Simulation summary

amorphous InGaZnO4 (cooled at 3 K/ps), O atom (neighbours Zn at 2.03 Å (which has 4 O), In at 2.14 Å (5 O), In at 2.16 Å (5 O), In at 2.20 Å (6 O)), defect-free, quenched sample 2, 1 eV broadening, energy scale calibrated to ZnO's measured peak
functional: r2SCAN with half a core hole
remark: such values missed their lab check; a learned potential made the glass
leading-edge position of the O K-edge XAS at σ_abs = 0.25 Mb: 531.75 eV
centroid energy of the O K-edge absorption spectrum between 528 and 548 eV: 538.46 eV
1st peak energy in O K-XANES (of 2 peaks): 533.5 eV
hν at the 2nd of 2 O K-edge absorption maxima: 538.8 eV